{"compound": "Al-site Mg near the a-Al2O3/a-InGa3Zn2O8 interface", "system": "d = 0.0 Å from interface 1 into a-InGa3Zn2O8, local coordination 5 × O", "method": "TASK", "remark": "one site in one model; one charge is only metastable; the glass itself may hold the carrier; involves a charge at which the stack's own anions bond to each other; the same calculation in HSE06 missed its lab check", "(+1/0) charge transition level above the VBM of amorphous InGa3Zn2O8 [eV]": -0.41, "(+1/-1) charge transition level above the VBM of amorphous InGa3Zn2O8 [eV]": -0.32}
{"compound": "O_i near the a-HfO2/a-InGa3Zn2O8 interface", "system": "located 1.1 Å inside the amorphous InGa3Zn2O8 layer from interface 1, coordinated by 1 Hf + 1 O at charge +2 and by 1 Ga + 1 Hf + 1 In at charge -2", "method": "HISS", "remark": "one site in one model; a metastable level in HSE06; includes a wider rearrangement of the stack; not converged with the cell's size; the same calculation in HSE06 missed its lab check", "(-1/-2) charge transition level above the VBM of amorphous InGa3Zn2O8 [eV]": 1.65}